Computed values

r²SCAN gives an In atom (neighbours O at 2.04, 2.13, 2.24, 2.27 and 2.30 Å; H at 1.84 Å; nearest metal In at 3.18 Å; 1.84 Å from the defect) at interstitial H (charge -1; as H on metal; nearest metals In at 1.8 Å, In at 2.0 Å, Ga at 2.7 Å, In at 3.5 Å and In at 3.6 Å) in amorphous indium-gallium oxide (2:1 In:Ga) (remark: not checked against measurements; a learned potential made the glass; usually not the lowest form at this charge; includes a lasting rearrangement of the glass; without the cell's charged background, about 0.2 eV higher per unit of positive charge; with the core hole its sign may differ) an initial-state In 1s binding-energy shift (relative to its element's mean in the defect-free film) of -0.06 eV and an initial-state In 1s binding-energy shift (relative to the same atom without the defect) of -0.09 eV.
optB86b-vdW on r²SCAN geometries predicts that a substitutional Mn impurity at the Ir site in IrAl (Pm3̄m) (remark: not checked against measurements; may not be converged with the cell's size) has a solution energy (against bulk Mn and bulk Ir) of 0.56 eV.
r²SCAN on r²SCAN+rVV10 geometries gives a surface Zr atom (bonded to 6 O, and to As of the adsorbate; 1.6 Å below the adsorbate-free surface's top heavy atom) beside intact adsorbed AsH3 on hydroxylated monoclinic ZrO2(-111), with 4.5 bridging OH per nm² (coverage 0.75 per nm²) a Bader charge of Zr (ground state) of 2.61 e and a Bader charge of Zr (with the core hole, counting its charge) of 2.65 e.
r²SCAN on HSE06 geometries predicts that Si on Hf's site next to a vacancy of Hf in HfSiO4 (I41/amd) (charge 0, spin 1, about C1 symmetry, nucleus: O with 1 Si at 1.62 Å and 2 Hf at 2.12 to 2.34 Å, 5.22 Å from the atom with the most spin) (remark: in a test radical the isotropic part was over 25% off the all-electron value) has an isotropic ¹⁷O hyperfine coupling a of -3.90 MHz and an axial ¹⁷O hyperfine coupling b (A∥ = a + 2b) of -3.31 MHz.
r²SCAN on HSE06 geometries predicts that F on O's site next to Ti on Hf's site in monoclinic HfO2 (P21/c) (charge -1, spin 1, on the O site with 3 Hf at a mean 2.08 Å, about C1 symmetry, nucleus: Ti with 6 O at 2.13 to 2.34 Å and 1 F at 2.22 Å, part of the defect and with the most spin) (remark: transition-metal guests' couplings missed their lab check; the orbital term is left out, and may be large; in a test radical the isotropic part was over 25% off the all-electron value) has an axial ⁴⁷Ti hyperfine coupling b (A∥ = a + 2b) of -2.99 MHz.
r²SCAN predicts that a Zn atom (bonded to 4 O; 2.91 Å from the defect) at an O vacancy with one H 3.7 Å away (charge +1; as H on metal; the missing O was bonded to 3 In and 1 Zn; the metals nearest to the vacant site are Zn at 1.6 Å, In at 2.1 Å, In at 2.6 Å, Zn at 3.0 Å and In at 3.0 Å) in amorphous mixed oxide of indium, gallium and zinc in the atomic proportions 5:1:3 (remark: not checked against measurements; a learned potential made the glass; without the cell's charged background, about 0.2 eV higher per unit of positive charge; with the core hole its sign may differ) has an initial-state Zn 1s binding-energy shift (relative to its element's mean in the defect-free film) of -0.04 eV and an initial-state Zn 1s binding-energy shift (relative to the same atom without the defect) of 0.13 eV.
r²SCAN on HSE06 geometries predicts that a substitutional Hg impurity at the Al site in wurtzite aluminum nitride (P6₃mc) (charge 0, spin 1/2, about C3v symmetry, nucleus: N with 4 Al at 1.91 to 1.92 Å, 5.25 Å from the atom with the most spin) (remark: in a test radical the isotropic part was over 25% off the all-electron value) has an isotropic ¹⁴N hyperfine coupling a of 5.83 MHz and an axial ¹⁴N hyperfine coupling b (A∥ = a + 2b) of 1.62 MHz.
transition-state theory on r²SCAN+rVV10 predicts that one adsorbed S atom on an Cu(110) substrate (remark: this method missed its lab check on barriers) has a rate per path of hopping in the second easiest direction (25 °C) of 4e-06 s⁻¹, a rate per path of hopping in the second easiest direction (100 °C) of 0.015 s⁻¹, a rate per path of hopping in the second easiest direction (250 °C) of 180 s⁻¹ and a rate per path of hopping in the second easiest direction (400 °C) of 32000 s⁻¹.
HSE06 ΔSCF on r²SCAN+rVV10 geometries gives a surface N atom (bonded to H and 3 Si; donating an H bond to O; 1.3 Å below the adsorbate-free surface's top heavy atom) beside reacted acetic acid (split into C2H3O2 (on Si) and H (on N)) on a-Si₃N₄ whose surface holds 4.3 F and 4.3 NH per nm² (coverage 0.86 per nm²) (remark: its lab check passed, but had no case like this; one small patch, and a learned potential made the glass; the surface is metastable, as it has a lower form; other products may be lower) a core-level N 1s binding energy (from the vacuum level of the adsorbate-free surface, calibrated to one measured line) of 404.54 eV and a core-level N 1s binding-energy shift (relative to the substrate's own line) of 1.63 eV.
optB88-vdW//rev-vdW-DF2 gives the reaction C2* → 2 C* on Al/Co-terminated CoAl(110) precovered with 6.6 AlCl per nm² (0.91 nm² cell) (remark: the same calculation in rev-vdW-DF2 missed its lab check on clean surfaces' barriers) an activation barrier from the adsorbed reactant of 2.32 eV, a reverse activation barrier from the separately adsorbed products of 2.32 eV and an energy of the transition state less that on the clean surface, both relative to the gas of 1.24 eV.
r²SCAN predicts that an O atom (bonded to 3 In and 1 Ga; 3.64 Å from the defect) at an O vacancy (charge +2; the missing O was bonded to 3 In; nearest metals In at 2.2 Å, In at 2.3 Å, In at 2.4 Å, Ga at 3.6 Å and Ga at 3.8 Å) in amorphous indium-gallium oxide (3:1 In:Ga) (remark: such values missed their lab check; a learned potential made the glass; includes a lasting rearrangement of the glass) has a quadrupole coupling C_Q of ¹⁷O of 2.94 MHz and a field-gradient asymmetry η of 0.58.
PBEsol + Landauer transport predicts that Mn at the Σ3(111)[11̄0] coherent twin boundary in fcc Ir (substituting for Ir, 5.21 solute atoms per nm²) (remark: the same calculation in r2SCAN missed its lab check on pure metals' clean boundaries; what a magnetic solute adds depends strongly on the functional; may not be converged) has a specific resistance added to the clean boundary's of 0.215 fΩ m², a specific resistance of 0.312 fΩ m², a mean electron reflection probability of 37.4 % and a Landauer conductance per area of 1.199 ×10¹⁵ S/m².
r²SCAN predicts that the nitrogen-vacancy–hydrogen complex near the interface of SiO₂-capped polar GaN (1.3 Å into the GaN from interface 1, the Ga face, (0001), of GaN against SiO2) (remark: one site in one model; the defect moves or rebonds away from this site; includes a wider rearrangement of the stack; an unsure charge correction; the passivant doesn't stay bonded at the defect; its depth differs with its charge; not checked against measurements) has a binding energy (positive if bound) relative to interstitial H 4.8 Å into the GaN (Fermi level at the VBM of GaN) of 0.18 eV.
binary-encounter-Bethe (BEB) theory on G0W0 levels//ωB97X-D3(BJ) gives gaseous RuBr2(CO)4 (name: dibromotetracarbonylruthenium) (remark: not checked against measurements) an electron-impact ionization rate coefficient (Maxwellian electrons, kT = 2 eV) of 9.8e-16 m³/s, an electron-impact ionization rate coefficient (Maxwellian electrons, kT = 3 eV) of 6.9e-15 m³/s, an electron-impact ionization rate coefficient (Maxwellian electrons, kT = 5 eV) of 4e-14 m³/s and an electron-impact ionization rate coefficient (Maxwellian electrons, kT = 10 eV) of 1.9e-13 m³/s.
r²SCAN+rVV10 predicts that the reaction Ge-Se + H2O → Ge-OH + H-Se of one molecule with one Ge-Se bond in GeSe in non-crystalline form (at one 2.47 Å bond picked as typical, with the attacked Ge bonded to 2 Se and 2 Ge, and the leaving Se to 3 Ge at angles of 111° and 116° to the bond) (remark: barely checked against measurements; a learned potential made the glass; probably about 0.2 eV too low, to judge by coupled cluster on molecules) has a transition-state energy (relative to the free gas and the empty glass) of 1.49 eV and an activation barrier (from the molecule's lowest state beside the bond) of 1.68 eV.
PBE0-D3(BJ) on r²SCAN+rVV10 geometries predicts that the reaction P=O + HCl → P(Cl)-OH of one molecule with one P=O bond in phosphosilicate glass (PSG) with P:Si = 1:8 (Si₃₂P₄O₇₄ model) (at one 1.45 Å bond picked as typical, with the attacked P bonded to O at 1.45, O at 1.57, O at 1.58 and O at 1.58 Å, and the double bond's O to 1 P) (remark: the glass is a bond-switching model) has a calculated gap of the cell at Γ (before the molecule comes) of 7.51 eV, a calculated gap of the cell at Γ (with the molecule beside it, before it reacts) of 7.54 eV, a calculated gap of the cell at Γ (at the transition state) of 6.71 eV and a calculated gap of the cell at Γ (in the product) of 7.33 eV.